## aqueous [ReO3(O2)]⁻, roughly trigonal bipyramidal, singlet, ligand bound by 2 O; ligand, in any protonation state: peroxide
B3LYP-D4/C-PCM with no outer waters results
shortest rhenium–ligand oxygen bond distance: 1.939 angstrom
longest bond length from Re to the ligand's O: 1.982 Å
shortest bond length from Re to oxo: 1.724 Å
longest bond length from Re to oxo: 1.739 Å